Computed values

formula	symmetry	functional	theoretical smallest direct gap [eV]	hole conductivity effective mass (directional harmonic mean) [m_e]
AlGaCaS$_{4}$	P4/nbm	HSE06	3.797	0.756